Calculated properties

orthorhombic Nb14WIr [Cmmm] by DFT (r2SCAN) => unscreened Drude plasma energy 6.09 eV, smallest principal value of unscreened ħω_p 5.14 eV, lowest plasmon frequency 11.25 eV, plasmonic figure of merit −ε′/ε″ at 633 nm 0.25, solar absorptivity of the opaque material 31 %, VLT (10 nm film) 17 %
monoclinic Pt6Cu5In [P2/m] by DFT (r2SCAN) => unscreened Drude plasma energy 6.12 eV, smallest principal value of unscreened ħω_p 5.88 eV, plasmonic figure of merit −ε′/ε″ at 633 nm 0.43, solar absorptivity of the opaque material 33 %, VLT (10 nm film) 27 %, width of the hyperbolic frequency range 0.00 eV
orthorhombic Sr3Ni6As4P2 [Immm] by DFT (r2SCAN) => unscreened Drude plasma energy 3.36 eV, smallest principal value of unscreened ħω_p 2.24 eV, lowest plasmon frequency 15.93 eV, plasmonic figure of merit −ε′/ε″ at 633 nm 0.28, solar absorptivity of the opaque material 45 %, VLT (10 nm film) 42 %
LaAg3Ti4O12 [Im-3] by DFT (r2SCAN) => unscreened Drude plasma energy 1.51 eV, lowest plasmon frequency 0.55 eV, transparency bandwidth above the plasmon resonance 0.66 eV, solar absorptivity of the opaque material 76 %, VLT (10 nm film) 56 %, average imaginary part of the interband relative permittivity (800–2500 nm) 0.63
tetragonal Ag5InSn2 [I4/mmm] by DFT (r2SCAN) => unscreened Drude plasma energy 7.18 eV, smallest principal value of unscreened ħω_p 7.08 eV, lowest plasmon frequency 10.63 eV, plasmonic figure of merit −ε′/ε″ at 633 nm 1.1, solar absorptivity of the opaque material 21 %, VLT (10 nm film) 21 %
monoclinic La4RhSn [C2/c] by DFT (r2SCAN) => unscreened Drude plasma energy 2.14 eV, smallest principal value of unscreened ħω_p 1.44 eV, lowest plasmon frequency 11.84 eV, plasmonic figure of merit −ε′/ε″ at 633 nm 0.05, solar absorptivity of the opaque material 44 %, VLT (10 nm film) 25 %
orthorhombic HfPd8Sb2 [Immm] by DFT (r2SCAN) => unscreened Drude plasma energy 2.87 eV, smallest principal value of unscreened ħω_p 2.25 eV, plasmonic figure of merit −ε′/ε″ at 633 nm 0.05, solar absorptivity of the opaque material 42 %, VLT (10 nm film) 23 %, width of the hyperbolic frequency range 0.00 eV
trigonal Pt2Ga2Al [P-3m1] by DFT (r2SCAN) => unscreened Drude plasma energy 5.62 eV, smallest principal value of unscreened ħω_p 4.79 eV, lowest plasmon frequency 16.96 eV, solar absorptivity of the opaque material 46 %, VLT (10 nm film) 30 %, width of the hyperbolic frequency range 0.00 eV
orthorhombic FeIrPt2 [Cmmm] by DFT (r2SCAN) => unscreened Drude plasma energy 6.68 eV, smallest principal value of unscreened ħω_p 6.13 eV, plasmonic figure of merit −ε′/ε″ at 633 nm 0.42, solar absorptivity of the opaque material 28 %, VLT (10 nm film) 14 %, width of the hyperbolic frequency range 0.00 eV
NiGeAs [Pmn21] by DFT (r2SCAN) => unscreened Drude plasma energy 3.91 eV, smallest principal value of unscreened ħω_p 2.43 eV, lowest plasmon frequency 19.34 eV, solar absorptivity of the opaque material 44 %, VLT (10 nm film) 14 %, width of the hyperbolic frequency range 0.38 eV
Y3As2S [Immm] by DFT (r2SCAN) => unscreened Drude plasma energy 4.33 eV, smallest principal value of unscreened ħω_p 4.24 eV, lowest plasmon frequency 1.42 eV, transparency bandwidth above the plasmon resonance 0.35 eV, solar absorptivity of the opaque material 58 %, VLT (10 nm film) 60 %
tetragonal RuRh5 [P4/mmm] by DFT (r2SCAN) => unscreened Drude plasma energy 8.37 eV, smallest principal value of unscreened ħω_p 7.28 eV, lowest plasmon frequency 9.31 eV, plasmonic figure of merit −ε′/ε″ at 633 nm 1.1, solar absorptivity of the opaque material 17 %, VLT (10 nm film) 9 %
orthorhombic YScPtGa [Amm2] by DFT (r2SCAN) => unscreened Drude plasma energy 3.26 eV, smallest principal value of unscreened ħω_p 2.12 eV, lowest plasmon frequency 12.28 eV, plasmonic figure of merit −ε′/ε″ at 633 nm 0.30, solar absorptivity of the opaque material 42 %, VLT (10 nm film) 33 %
NbPdBi [I4/mmm] by DFT (r2SCAN) => unscreened Drude plasma energy 5.23 eV, smallest principal value of unscreened ħω_p 2.59 eV, lowest plasmon frequency 13.55 eV, plasmonic figure of merit −ε′/ε″ at 633 nm 0.13, solar absorptivity of the opaque material 39 %, VLT (10 nm film) 28 %
Mn6FeIr [P4/mmm] by DFT (r2SCAN) => unscreened Drude plasma energy 3.14 eV, lowest plasmon frequency 12.97 eV, solar absorptivity of the opaque material 42 %, VLT (10 nm film) 16 %, average imaginary part of the interband relative permittivity (800–2500 nm) 31
orthorhombic LaY2Ge4 [Immm] by DFT (r2SCAN) => unscreened Drude plasma energy 3.12 eV, smallest principal value of unscreened ħω_p 2.08 eV, lowest plasmon frequency 14.44 eV, solar absorptivity of the opaque material 47 %, VLT (10 nm film) 33 %, width of the hyperbolic frequency range 0.00 eV